{"compound": "a (101) superlattice of rutile TiO2 and ZrO2", "system": "2 and 2 cation planes in turn, stress-free, space group P21/c, the ideal rutile cell's axes", "method": "r²SCAN+rVV10", "remark": "not checked against measurements", "unit cell parameter a [angstrom]": 4.712, "unit-cell dimension b [angstrom]": 4.727, "unit-cell dimension c [angstrom]": 3.111, "volume per formula unit [Å3]": 34.64, "maximum lattice angle deviation from 90° [degrees]": 0.3}
{"compound": "perovskite SrZrO3 supercell of 8 formula units with 2 Sr replaced by La and another 1 Sr removed", "system": "lowest-energy ordering sampled, stress-free Pm structure, pseudocubic axes labeled so that a ≤ b ≤ c", "method": "r²SCAN+rVV10", "remark": "not checked against measurements", "unit cell parameter a [angstrom]": 4.081, "unit-cell dimension b [angstrom]": 4.082, "unit-cell dimension c [angstrom]": 4.110, "volume per formula unit [Å3]": 68.45, "average cation–anion–cation bond angle between linked octahedra [degrees]": 155.1, "maximum lattice angle deviation from 90° [degrees]": 0.4}
{"compound": "scandium trialuminide (Al3Sc)", "space_group": "No. 221", "system": "L12 structure, under a constant hydrostatic tension of 2 GPa", "method": "DFT (PBEsol)", "unit-cell parameter a [angstrom]": 4.104, "measured": "Al3Sc (Cu3Au type, Pm-3m) at ambient pressure: a = 4.1 Å"}
{"compound": "zinc and titanium co-doped AlN, hexagonal BN-like polymorph with planarity enforced, 16.7% and 16.7% of cation sites respectively", "system": "epitaxial constraint: wurtzite-phase (0001), biaxial strain +2%, single quasirandom configuration, Al32Zn8Ti8N48", "method": "DFT-LDA", "remark": "not checked against measurements", "a lattice parameter [angstrom]": 3.205, "cell length c [angstrom]": 4.355}
{"compound": "TiO2 in the rutile structure with Ti partially replaced by In and Sb (1 and 1, respectively, in 16 formula units)", "system": "most favourable arrangement found, vanishing stress tensor, Fmm2, reference rutile cell axes with a ≤ b", "method": "DFT-LDA", "remark": "not checked against measurements; the rutile cell can't hold a distortion that may lower it", "unit cell parameter a [angstrom]": 4.580, "unit-cell dimension b [angstrom]": 4.580, "unit-cell dimension c [angstrom]": 2.954, "volume per formula unit [Å3]": 30.98}
{"compound": "layered hexagonal (held flat) AlN with Mg on 12.5% of the cation sites and Zr on 12.5% of the cation sites, with the dopants filling adjacent basal planes in turn", "system": "Al36Mg6Zr6N48 supercell, zero stress", "method": "DFT (r2SCAN)", "remark": "not checked against measurements", "a lattice parameter [angstrom]": 3.420, "cell length c [angstrom]": 4.216}
{"compound": "perovskite (CaTiO3)_8 containing 4 substitutional Pb at Ca positions", "system": "single SQS cell, stress σ = 0, SG P42mc, pseudocubic setting with a ≤ b ≤ c", "method": "DFT (PBEsol)", "remark": "not checked against measurements; functionals give different forms of the perovskite cell", "unit cell parameter a [angstrom]": 3.798, "unit-cell dimension b [angstrom]": 3.798, "unit-cell dimension c [angstrom]": 4.228, "volume per formula unit [Å3]": 60.99}
{"compound": "polar Pca2₁ HfO2 with cation-site fractions of 6.25% Sc and 3.12% Mo", "system": "no applied stress, one SQS realization with cell contents Hf29Sc2MoO64", "method": "hybrid DFT (HSE06)", "remark": "not checked against measurements", "a lattice parameter [angstrom]": 5.249, "cell length b [angstrom]": 5.024, "cell length c [angstrom]": 5.057}
{"compound": "wurtzite ZnO with 8.33% Li and 8.33% Y on the cation sublattice", "system": "no applied stress, one SQS realization with cell contents Zn40Li4Y4O48", "method": "DFT-LDA", "remark": "not checked against measurements", "a lattice parameter [angstrom]": 3.239, "cell length c [angstrom]": 5.105}
{"compound": "magnesium and hafnium co-doped GaN, hexagonal BN-like polymorph with planarity enforced, 8.33% and 8.33% of cation sites respectively", "system": "epitaxial constraint: wurtzite-phase (0001), biaxial strain 0%, single quasirandom configuration, Ga40Mg4Hf4N48", "method": "DFT (PBEsol)", "remark": "not checked against measurements", "a lattice parameter [angstrom]": 3.233, "cell length c [angstrom]": 4.969}
{"compound": "ZnO with 8.33% cation-site Be doping in the layered-hexagonal (h-BN-type) phase, layers held planar", "system": "epitaxial constraint: wurtzite-phase (0001), biaxial strain -2%, single quasirandom configuration, Zn44Be4O48", "method": "DFT (r2SCAN)", "remark": "not checked against measurements", "a lattice parameter [angstrom]": 3.124, "cell length c [angstrom]": 5.406}
{"compound": "sphalerite-structure GaN:(Li,Si) with 12.5 at.% Li and 25 at.% Si relative to all cations", "system": "no applied stress, one SQS realization with cell contents Ga30Si12Li6N48", "method": "DFT (r2SCAN)", "remark": "not checked against measurements", "a lattice parameter [angstrom]": 4.410}
{"compound": "perovskite (SrZrO3)_8 containing 2 substitutional Hf at Zr positions", "system": "single SQS cell, stress σ = 0, SG P21/m, pseudocubic setting with a ≤ b ≤ c", "method": "DFT (PBEsol)", "remark": "not checked against measurements", "unit cell parameter a [angstrom]": 4.078, "unit-cell dimension b [angstrom]": 4.088, "unit-cell dimension c [angstrom]": 4.088, "volume per formula unit [Å3]": 68.16, "average cation–anion–cation bond angle between linked octahedra [degrees]": 155.4, "maximum lattice angle deviation from 90° [degrees]": 0.5}
{"compound": "indium and lanthanum co-doped AlN, rocksalt phase, at 8.33% and 8.33% of the cation sites, respectively", "system": "no applied stress, one SQS realization with cell contents Al40In4La4N48", "method": "DFT-LDA", "remark": "not checked against measurements", "a lattice parameter [angstrom]": 4.227}
{"compound": "sphalerite-structure GaN:(Be,Si) with 16.7 at.% Be and 16.7 at.% Si relative to all cations", "system": "no applied stress, one SQS realization with cell contents Ga32Be8Si8N48", "method": "DFT (r2SCAN)", "remark": "not checked against measurements", "a lattice parameter [angstrom]": 4.359}
{"compound": "layered hexagonal (held flat) BeO with Zn on 41.7% of the cation sites", "system": "stress-free, one quasi-random Be28Zn20O48 cell", "method": "DFT (PBEsol)", "remark": "not checked against measurements", "a lattice parameter [angstrom]": 3.001, "cell length c [angstrom]": 4.682}